## iridium sulfide IrS2 in P-3m1
DFT-r2SCAN results
density: 8.04 g cm⁻³
energy relative to competing phases: 143 meV per atom
cohesive energy: 4.72 eV/atom
N(EF): 0.47 per eV per atom
expt.: IrS2 (Pnma): density = 8.43 g/cm³ (298 K), cohesive energy = 4.77 eV per atom

## CdSc2SeS3 in R-3m
r2SCAN+rVV10 results
density: 3.92 g cm⁻³
energy relative to competing phases: 18 meV per atom
cohesive energy: 4.87 eV/atom

## 8H-ZnS in P6_3mc
DFT-HSE06 results
computed bandgap: 3.30 eV
expt.: band gap = 3.83 eV (8H)

## intermetallic Hf2Pd4Pt9 in Cmmm
DFT-r2SCAN results
E_f: -0.60 eV/atom